DFT results

Task: estimate the r2SCAN+rVV10 result for atomic N adsorbed on hydroxylated hexagonal La2O3(0001), with 10.0 OH per nm² (coverage 0.83 per nm²) (remark: one of several forms of this termination; the surface is metastable, as it has a lower form; a bond of the surface opens).
Answer: slab deformation energy 1.43 eV, interaction term of the adsorption energy, with adsorbate and surface in their deformed geometries -3.37 eV, nonlocal vdW term of the adsorption energy -0.09 eV, ΔZPE_ads 0.09 eV and harmonic wavenumber of the highest-frequency adsorbate mode 1175 cm-1

Q: What does r2SCAN+rVV10 give for SiMe3(NMe2) adsorbed on amorphous SiO2 with 2.1 OSiMe3 and 2.1 OH per nm² (coverage 0.69 per nm², intact) (remark: one small patch, and a learned potential made the glass; the surface is metastable, as it has a lower form)?
A: The slab deformation energy is 0.48 eV, the adsorbate distortion energy is 0.10 eV, the interaction term of the adsorption energy, with adsorbate and surface in their deformed geometries is -1.18 eV and the nonlocal vdW term of the adsorption energy is -0.53 eV.

Q: What does r2SCAN+rVV10 give for GaMe3 adsorbed on Si0.5Ge0.5(100), with OH on each dimer's Si and H on its Ge, on alternate sides of the row (coverage 0.82 per nm², intact) (remark: one random arrangement of the alloy)?
A: The slab deformation energy is 0.09 eV, the adsorbate distortion energy is 0.12 eV, the interaction term of the adsorption energy, with adsorbate and surface in their deformed geometries is -1.23 eV and the nonlocal vdW term of the adsorption energy is -0.32 eV.

Q: What does r2SCAN+rVV10 give for PhSH adsorbed on β-Si3N4(0001) with 6.0 F and 6.0 NH per nm² (coverage 0.67 per nm², intact)?
A: The slab deformation energy is 0.01 eV, the adsorbate distortion energy is 0.00 eV, the interaction term of the adsorption energy, with adsorbate and surface in their deformed geometries is -0.56 eV and the nonlocal vdW term of the adsorption energy is -0.33 eV.

Task: estimate the r2SCAN+rVV10 result for SiH3(NiPr2) adsorbed on TiN(111), with a full layer of O in the places of the next N (coverage 1.08 per nm², intact) (remark: an idealized termination; at best metastable, as a reacted form is lower in r2SCAN+rVV10; a bond of the surface opens).
Answer: slab deformation energy 1.51 eV, adsorbate distortion energy 0.58 eV, interaction term of the adsorption energy, with adsorbate and surface in their deformed geometries -2.94 eV and nonlocal vdW term of the adsorption energy -0.54 eV

Q: What does r2SCAN+rVV10 give for AlMe2(OiPr) adsorbed on fluorinated monoclinic HfO2(001), with 7.6 bridging F per nm² (coverage 0.95 per nm², intact) (remark: one of several forms of this termination; the surface is metastable, as it has a lower form)?
A: The slab deformation energy is 0.63 eV, the adsorbate distortion energy is 0.92 eV, the interaction term of the adsorption energy, with adsorbate and surface in their deformed geometries is -4.50 eV and the nonlocal vdW term of the adsorption energy is -0.57 eV.

Task: estimate the r2SCAN+rVV10 result for EtOH adsorbed on Si(110), with one H on each top Si atom (coverage 0.80 per nm², intact).
Answer: slab deformation energy 0.01 eV, adsorbate distortion energy 0.00 eV, interaction term of the adsorption energy, with adsorbate and surface in their deformed geometries -0.27 eV and nonlocal vdW term of the adsorption energy -0.15 eV

Q: What does r2SCAN+rVV10 give for Hf(MeCp)2Me(OMe) adsorbed on bare Cu(111) (coverage 0.67 per nm², intact)?
A: The slab deformation energy is 0.02 eV, the adsorbate distortion energy is 0.10 eV, the interaction term of the adsorption energy, with adsorbate and surface in their deformed geometries is -1.30 eV and the nonlocal vdW term of the adsorption energy is -0.77 eV.

Q: What does r2SCAN+rVV10 give for SiHMe3 adsorbed on bare monoclinic ZrO2(-111) (coverage 0.75 per nm², intact) (remark: at best metastable, as a reacted form is lower in r2SCAN+rVV10)?
A: The slab deformation energy is 0.12 eV, the adsorbate distortion energy is 0.08 eV, the interaction term of the adsorption energy, with adsorbate and surface in their deformed geometries is -1.07 eV and the nonlocal vdW term of the adsorption energy is -0.40 eV.

Q: What does r2SCAN+rVV10 give for NiCp2 adsorbed on bare RuAl(110) (coverage 1.00 per nm², intact) (remark: partly dissociated, with a bond stretched by over 18%)?
A: The slab deformation energy is 0.77 eV, the adsorbate distortion energy is 6.06 eV, the interaction term of the adsorption energy, with adsorbate and surface in their deformed geometries is -9.99 eV and the nonlocal vdW term of the adsorption energy is -1.02 eV.

Q: What does r2SCAN+rVV10 give for adsorbed CHF3 on a hydroxylated wurtzite ZnO(10-10) slab with 3.0 terminal OH, 3.0 bridging OH and 3.0 H2O per square nanometre (coverage 0.75 per nm², intact)?
A: The slab deformation energy is 0.01 eV, the adsorbate distortion energy is 0.00 eV, the interaction term of the adsorption energy, with adsorbate and surface in their deformed geometries is -0.37 eV, the nonlocal vdW term of the adsorption energy is -0.17 eV, the ΔZPE_ads is 0.02 eV and the harmonic wavenumber of the highest-frequency adsorbate mode is 3140 cm-1.

Q: What does r2SCAN+rVV10 give for HfCl4* on β-Ga2O3(010) fluorinated with 2.9 on-top and 8.7 bridging F per nm² (coverage 0.73 per nm², intact) (remark: the surface is metastable, as it has a lower form; at best metastable, as a reacted form is lower in r2SCAN+rVV10; a bond of the surface opens)?
A: The slab deformation energy is 3.37 eV, the adsorbate distortion energy is 3.98 eV, the interaction term of the adsorption energy, with adsorbate and surface in their deformed geometries is -9.63 eV, the nonlocal vdW term of the adsorption energy is -0.69 eV, the ΔZPE_ads is 0.05 eV and the harmonic wavenumber of the highest-frequency adsorbate mode is 400 cm-1.